r2SCAN meta-GGA gives Ca2Sc2AlZn7 (space group P21) (middle pair) (remark: doubtful) an E_int of the pair (< 0 for attraction) of -0.009 eV. MACE-MPA-0 (machine-learned potential) gives triclinic LuGaB₂O₅N (space group P1, #1) (closely spaced dopants) an E_int of the pair (< 0 for attraction) of 0.409 eV. PET-OMat-S (machine-learned potential) gives cubic Ta₄Co₇IrAl₄ (space group Fd-3m, #227) (distant pair) an E_int of the pair (< 0 for attraction) of 0.020 eV. HSE06 hybrid DFT predicts that orthorhombic ordered Hf₃.₅Ti₀.₅ZnGeC₂ (space group Aem2, #39) (distant pair) (remark: doubtful: it includes the strain energy of another functional's geometry) has an E_int of the pair (< 0 for attraction) of -0.008 eV. r²SCAN+D3(BJ) predicts that Cu4Zn2Sn2CSe7 (space group P1) (close pair) (remark: doubtful) has an E_int of the pair (< 0 for attraction) of 0.059 eV. r²SCAN+D4 predicts that monoclinic Li₂H₂Zn₂C₂SeO₇ (space group Cm, #8) (closely spaced dopants) has an E_int of the pair (< 0 for attraction) of 0.059 eV. PET-OMat-S+D3(BJ) (machine-learned potential) gives monoclinic CdIn₇Se₈ (space group Pm, #6) (middle impurity pair) an E_int of the pair (< 0 for attraction) of 0.457 eV. r²SCAN+D3(BJ)-ATM predicts that monoclinic In₄Al₇GeAs₁₀Sb₂ (space group Pm, #6) (closely spaced dopants) (remark: doubtful: it includes the strain energy of another functional's geometry) has an E_int of the pair (< 0 for attraction) of -0.127 eV. r²SCAN+rVV10 gives triclinic Cd₄GaP₇ (space group P1, #1) (closely spaced dopants) (remark: doubtful: it includes the strain energy of another functional's geometry) an E_int of the pair (< 0 for attraction) of 0.002 eV. MS0 predicts that triclinic TaMo₃Se₇Cl (space group P1, #1) (middle impurity pair) (remark: doubtful: it includes the strain energy of another functional's geometry) has an E_int of the pair (< 0 for attraction) of 0.405 eV. r2SCAN meta-GGA predicts that triclinic Ag₇HgAl₄ (space group P1, #1) (closely spaced dopants) (remark: doubtful: the reference from which the result counts may be unsound) has an E_int of the pair (< 0 for attraction) of 0.120 eV. DFT (PBEsol) gives orthorhombic Mn₄InCo₇Si₄ (space group Immm, #71) (closely spaced dopants) (remark: doubtful) an E_int of the pair (< 0 for attraction) of -0.427 eV.